Compound & Space group & System & Method & Result \\
\hline
BaNiSi & No. 64 & (001) facet, 11.3 Å film & r²SCAN+rVV10 & DOS near EF (about ±0.2 eV) 0.803 states/eV per atom \\
NbPt3Al2 & No. 123 & - & MACE-MPA-0 (machine-learned potential) & lowest zone-center optical phonon frequency (negative if imaginary) 51.61 cm-1 \\